Calculated properties

According to ωB97X-D3(BJ), the entrance-channel complex of the gas-phase MoF5 + HCl → MoClF4 + HF protolysis (total electron spin 1/2) has a Mo-F distance (bond that the reaction breaks) of 1.82 Å, a Mo-F Mayer bond order (bond that the reaction breaks) of 0.92, a H-Cl distance (bond that the reaction breaks) of 1.29 Å, a H-Cl Mayer bond order (bond that the reaction breaks) of 0.95, a Mo-Cl distance (bond that the reaction forms) of 2.74 Å and a Mo-Cl Mayer bond order (bond that the reaction forms) of 0.36.

At the LAK on r2SCAN geometries level, a Zn atom (neighbours O at 1.87, 1.93 and 1.99 Å; nearest metal Ga at 3.06 Å; 2.1 Å from the defect) at an O vacancy holding one H (charge 0; as H on metal; the missing O was bonded to 2 Ga and 1 Zn; nearest metals Zn at 2.1 Å, In at 2.1 Å, In at 2.5 Å, Ga at 3.2 Å and Ga at 3.6 Å) in amorphous In-Ga-Zn-O (In:Ga:Zn = 2:3:1) (remark: not checked against measurements; a learned potential made the glass; the isotropic part lacks core polarization; this form is never the stable one in HSE06) shows an isotropic ⁶⁷Zn hyperfine coupling of 14.1 MHz, a principal ⁶⁷Zn hyperfine value (smallest in size) of 8.3 MHz, a principal ⁶⁷Zn hyperfine value (middle in size) of 12.1 MHz and a principal ⁶⁷Zn hyperfine value (largest in size) of 21.9 MHz.

According to vdW-DF2, W(CO)6 on O-precovered Ru(0001) (quarter monolayer, hcp hollows, 2×2 periodicity) (associative (non-dissociative) adsorption at 0.99 nm⁻²) (remark: not checked against measurements; at best metastable, as a reacted form is lower in r2SCAN+rVV10) has an adsorption energy (negative if bound) of -0.03 eV.

According to PBE0-D3(BJ), the gas-phase reaction WEt6 → WHEt5 + C2H4 (remark: not checked against measurements) has a reaction enthalpy at 298 K of 71.7 kJ/mol and a reaction entropy at 298 K and 1 bar of 180 J/(mol K).

According to r2SCAN + harmonic transition-state theory, an O vacancy near the interface of amorphous HfO2 on amorphous In2O3 (6.5 Å into the amorphous In2O3 from interface 2, total charge +1, reaction: H in the O vacancy → the vacancy + H on a nearby anion) (remark: one path at one site in one model; only H's modes are counted; no tunnelling; not checked against measurements) has a kinetic isotope effect on the forward rate, hydrogen over deuterium (at 125 °C) of 1.7, a kinetic isotope effect on the forward rate, hydrogen over deuterium (at 400 °C) of 1.5, a kinetic isotope effect on the reverse rate, hydrogen over deuterium (at 125 °C) of 5.5 and a kinetic isotope effect on the reverse rate, hydrogen over deuterium (at 400 °C) of 2.8.

At the DLPNO-CCSD(T)/CBS//B3LYP-D4 plus ωB97M-V/SMD solvation level, hydrolytic Si–N scission by the acid H3O⁺(aq) in a Si(NH2)2(OH)-NHSiH3 cluster representing silicon nitride (no further explicit waters, etchant at 1 mol/L, associative path) (remark: this method missed its lab check; the change with temperature is unreliable; probably overstates the barrier, as another protonated group would leave first; with so few waters the separated reactants lie too high, so the etchant seems too reactive; ωB97M-V's Si-N barriers are far below those from measured etch rates) shows a log10 of the Eyring rate per bond in s⁻¹ (80 °C, 1 mol/L of etchant) of -6.2 and a log10 of the Eyring rate per bond in s⁻¹ (160 °C, 1 mol/L of etchant) of -2.7.

At the GGA-PBEsol level, perovskite SrTiO3 with 4 Ba for Sr in 8 formula units (one quasi-random cell, (001) film at +1% biaxial strain, space group Ama2, pseudocubic axes a ≤ b) (remark: the same calculation in PBEsol on the r2SCAN+rVV10 structure missed its lab check; for one orientation of the dopants) shows an optical permittivity along a of 5.84, an optical permittivity along b of 5.84 and an optical permittivity along c of 6.27.

At the ωB97M-V//r2SCAN+rVV10 level, the reaction AlH2* + F* + SiH4(g) → AlH3* + SiH3F(g) at a top Al atom (originally bonded to 5 F) on fivefold-coordinated site on the α-AlF3 (01-12) surface (in-plane supercell area: 1.92 nm2) (remark: not checked against measurements) shows a reaction energy of the ligand's uptake of 1.20 eV.

At the harmonic transition-state theory on RPBE//rev-vdW-DF2 level, the elementary step acac* + CH3OH* -> Hacac* + CH3O* on the Co(0001) surface (Hacac: acetylacetone (enol), acac: acetylacetonate) shows a log10 of the forward rate constant in s⁻¹ (200 °C, per site at unit coverages) of 5.7, a log10 of the forward rate constant in s⁻¹ (300 °C, per site at unit coverages) of 6.8, a log10 of the forward rate constant in s⁻¹ (400 °C, per site at unit coverages) of 7.5 and a log10 of the backward rate constant in s⁻¹ (300 °C, per site at unit coverages) of 8.2.

According to HSE06-D3(BJ)//r2SCAN+rVV10, the etch step (*Ge)2(*GeH)GeH + HCl(g) → (*Ge)2(*GeH)GeCl + H2(g) (HCl replacing H) on Ge(100)-(2×1), with one H on each dimer atom (1.28 nm² cell) (remark: its k-points omit Γ, so the gap may be too wide) has a calculated gap of the thin slab with its surface states (before the step) of 1.74 eV, a highest occupied level of the slab (before the step, relative to vacuum) of -5.10 eV, a lowest unoccupied level of the slab (before the step, relative to vacuum) of -3.36 eV, a calculated gap of the thin slab with its surface states (at the transition state) of 1.74 eV, a calculated gap of the thin slab with its surface states (after the step, with any gaseous product gone) of 1.75 eV and a highest occupied level of the slab (after the step, with any gaseous product gone, relative to vacuum) of -5.42 eV.

At the ωB97X-D3(BJ) level, gaseous Ru(EtCp)Me(CO)2⁺ (doublet, cation of: dicarbonyl(ethylcyclopentadienyl)(methyl)ruthenium) shows a Hirshfeld spin population on the methyl ligand of 0.03, a lowest Hirshfeld spin population on one carbonyl ligand of 0.07 and a highest Hirshfeld spin population on one carbonyl ligand of 0.08.

According to PBE0-D3(BJ)/SMD//B3LYP-D4, the O–O-preserving pathway for Ge–N cleavage by H2O2(aq) in a Ge(OH)3-NH2 cluster representing the oxidized surface of germanium nitride (with 3 extra explicit water molecules and 1 M etchant, via an associative route) (remark: this method missed its lab check) has a Gibbs energy of the reactant complex relative to the separated reactants (25 °C) of 5.9 kJ/mol, a Gibbs energy of the first transition state relative to the separated reactants (Ge-O forms and 2 H transfers, 25 °C) of 39.5 kJ/mol, a Gibbs energy of the first intermediate relative to the separated reactants (adduct, 25 °C) of -13.4 kJ/mol, a Gibbs energy of the second transition state relative to the separated reactants (Ge-O forms, 25 °C) of 27.5 kJ/mol, a Gibbs energy of the second intermediate relative to the separated reactants (adduct, 25 °C) of 20.0 kJ/mol and a Gibbs energy of the third transition state relative to the separated reactants (3 H transfers, 25 °C) of 33.9 kJ/mol.

At the r²SCAN level, an O atom (bonded to 1 In, 1 Ga and 2 Zn; 3.98 Å from the defect) at an O vacancy holding one H (charge +1; as H on metal; the missing O was bonded to 1 In, 2 Ga and 1 Zn; nearest metals Zn at 2.0 Å, Ga at 2.2 Å, In at 2.3 Å, Zn at 3.3 Å and Ga at 3.4 Å) in amorphous form of InGaZnO4 (remark: not checked against measurements; a learned potential made the glass; includes a lasting rearrangement of the glass; without the cell's charged background, about 0.2 eV higher per unit of positive charge; with the core hole its sign may differ) shows an initial-state O 1s binding-energy shift (relative to its element's mean in the defect-free film) of 0.57 eV and an initial-state O 1s binding-energy shift (relative to the same atom without the defect) of 0.31 eV.

According to r2SCAN+rVV10, O-deficient monoclinic Hf0.75Zr0.25O2 (P21/c) with 1.56% of O sites vacant and uncompensated (fully relaxed Hf24Zr8O63 supercell, one special quasi-random structure) (remark: not checked against measurements) has a Hill bulk modulus of 176 GPa and a Hill shear modulus of 100 GPa.

According to r2SCAN+rVV10, a free-standing (100) film of 6 cation layers cut from non-polar orthorhombic (Pbcn) ZrO2 (indexed on a 5.0 × 5.6 × 5.2 Å cell, bare) (remark: not checked against measurements; the Pbcn crystal isn't quite a minimum; it may have no barrier to the lower form; only metastable) has a mean cation Bader charge in cation layer 1 (counted from the face with the higher vacuum level) of 2.60 e, a mean cation Bader charge in cation layer 2 (counted from the face with the higher vacuum level) of 2.65 e, a mean cation Bader charge in cation layer 3 (counted from the face with the higher vacuum level) of 2.68 e, a mean cation Bader charge in cation layer 4 (counted from the face with the higher vacuum level) of 2.68 e, a mean cation Bader charge in cation layer 5 (counted from the face with the higher vacuum level) of 2.66 e and a mean cation Bader charge in cation layer 6 (counted from the face with the higher vacuum level) of 2.57 e.

According to PBE0-D3(BJ)/SMD//B3LYP-D4, the aqueous cleavage of the Si-N bond of Si(OH)3-NHSiH3 (a cluster model of silicon nitride) by water (helped by NH3) (3 further explicit waters, etchant at 1 mol/L, associative path) (remark: this method missed its lab check; the change with temperature is unreliable; ωB97M-V's Si-N barriers are far below those from measured etch rates) has a log10 of the Eyring rate per bond in s⁻¹ (80 °C, 1 mol/L of etchant) of 2.3.

At the transition-state theory on RPBE with rev-vdW-DF2's prefactor level, a single rhodium adatom on the clean (001) face of tetragonal W2N isostructural with β-Mo2N (remark: the same calculation in r2SCAN+rVV10 missed its lab check on barriers; the surface is metastable, as it has a lower form) shows a rate per path of hopping in the second easiest direction (25 °C) of 8.5e-11 s⁻¹, a rate per path of hopping in the second easiest direction (100 °C) of 2.4e-06 s⁻¹, a rate per path of hopping in the second easiest direction (250 °C) of 0.27 s⁻¹ and a rate per path of hopping in the second easiest direction (400 °C) of 170 s⁻¹.

According to transition-state theory on HSE06-D3(BJ)//r2SCAN+rVV10, the reaction O-H* + acetone → O-(acetone·H)* on methyl-functionalized amorphous SiO2 (model of SiOCH) with 2.8 Si-CH3/nm² and 1.4 OH/nm² (1.45 nm² supercell, gas pressure 10 Pa) (remark: r2SCAN+rVV10 missed its lab check on sticking probabilities; one patch of a glass that a learned potential made; the product can fall back, so it assumes a further step that takes 1 s; the slab may have a lower form) has a log10 of the net rate per site in s⁻¹, ignoring competing reactions (150 °C) of -13.9, a log10 of the net rate per site in s⁻¹, ignoring competing reactions (250 °C) of -11.5, a log10 of the net rate per site in s⁻¹, ignoring competing reactions (350 °C) of -11.5 and a log10 of the net rate per site in s⁻¹, ignoring competing reactions (450 °C) of -11.9.

At the HSE level, F on O's site in amorphous In-Ga-Zn oxide (In:Ga:Zn = 2:1:1) (at an O site originally bonded to Ga at 1.87 Å, In at 2.05 Å, In at 2.14 Å, Fermi level at the conduction band minimum, against ½F2 and ½O2) (remark: a learned potential made the glass; not checked against measurements; one site in one model) shows a formation energy (charge +1) of -0.46 eV.

At the r2SCAN+rVV10 level, Al-doped, O-deficient tetragonal Hf0.5Zr0.5O2 (P42/nmc) with Al on 6.25% of cation sites and compensating vacancies on 1.56% of O sites (polar-phase (111) in-plane lattice, ε_∥ = +3%, this phase in its lowest-energy epitaxial orientation, single quasirandom Hf15Zr15Al2O63 supercell) (remark: the tetragonal cell is distorted, and is tetragonal only on average) shows a volume per cation site of 33.86 Å³ and a mean in-plane stress (positive if tensile) of 3.3 GPa.

At the HSE06-D3//r2SCAN+rVV10 level, ZnEt2 adsorbed on bare Cu2O(111) (coverage 0.81 per nm², reacted: split into ZnC2H5 (on Cu and O) and C2H5O (with O from the surface, unbound), 1 Zn-C bond opened) (remark: not checked against measurements; other products may be lower) shows a reactive adsorption energy from the gas (negative if exothermic) of -2.71 eV.

According to r²SCAN, a Zn atom (bonded to 4 O; 3.94 Å from the defect) at an O vacancy holding one H (charge -1; as H on metal; the missing O was bonded to 1 In, 2 Ga and 1 Zn; nearest metals Ga at 1.3 Å, In at 1.7 Å, Zn at 2.7 Å, Ga at 3.1 Å and Zn at 3.3 Å) in amorphous In-Ga-Zn oxide (In:Ga:Zn = 2:1:3) (remark: not checked against measurements; a learned potential made the glass; metals trap two of the electrons, and in HSE06 such forms are almost never as stable as charge +1; without the cell's charged background, about 0.2 eV higher per unit of positive charge; with the core hole its sign may differ) has an initial-state Zn 1s binding-energy shift (relative to its element's mean in the defect-free film) of -0.17 eV and an initial-state Zn 1s binding-energy shift (relative to the same atom without the defect) of -0.02 eV.

According to harmonic transition-state theory on rev-vdW-DF2, the dissociation of BOC(CH3)(CHC(CH3)(O))* into acac* and B* on Rh(211) (acac: acetylacetonate) (remark: this method missed its lab check on barriers) has a log10 of the forward rate constant in s⁻¹ (200 °C) of 0.6, a log10 of the forward rate constant in s⁻¹ (300 °C) of 2.8, a log10 of the forward rate constant in s⁻¹ (400 °C) of 4.4 and a log10 of the backward rate constant in s⁻¹ (300 °C, per site at unit coverages) of 5.6.

According to PBE0-D3(BJ)//ωB97X-D3(BJ), the gas-phase dissociation BMe2(OMe) → BMe(OMe) + CH3 (remark: not checked against measurements) has a bond dissociation energy at 0 K of 4.24 eV.